Calculated properties

We ran HSE06+D3(BJ) on AgSb<sub>2</sub>F<sub>12</sub> (silver(II) hexafluoroantimonate) [#2] and found that its average DOS within approximately ±0.4 eV of the Fermi level is 0.164 states/eV per atom.
When In6PBi2Sb3 [Cm] (+3% uniaxial strain along [001]) is calculated with rev-vdW-DF2, the average DOS within approximately ±0.4 eV of the Fermi level is 0.113 states/eV per atom.
We ran AM05 on Y<sub>6</sub>As<sub>2</sub>SbBi<sub>3</sub> [#12] (-4.5% uniaxial strain along [100], other dimensions held) and found that its average DOS within approximately ±0.4 eV of the Fermi level is 0.177 states/eV per atom.
When Ti<sub>2</sub>AlCN<sub>2</sub> [#107] (at 8 GPa) is calculated with r2SCAN meta-GGA, the average DOS within approximately ±0.4 eV of the Fermi level is 0.230 states/eV per atom.